- hcp elemental cadmium, (0001) biaxial strain, ε = +1%: PBE (remark: without LO-TO splitting) top optical phonon 94 cm⁻¹
- B1 strontium monotelluride: LDA Poisson's ratio (Hill average) 0.251, longitudinal speed of sound in a polycrystal 3.710 km/s, transverse speed of sound in a polycrystal 2.139 km/s, elastic Debye temperature 216.4 K